DFT results

We ran TM on Mg3Sc3Pd2Au [P-62m] and found that its calculated band gap is 0.00 eV.
We ran r2SCAN on TaCu2Al(110) surface [P4mm, no. 99] (9.9 Å film) and found that its calculated band gap is 0.00 eV.
When NiAuIn2(10-10) surface [P-3m1, no. 164] (10.8 Å film) is calculated with HSE06, the calculated band gap is 0.00 eV.
When the (010) surface of Ir2Sn3 [C2/c] (12.0 Å film) is calculated with LDA, the calculated band gap is 0.00 eV.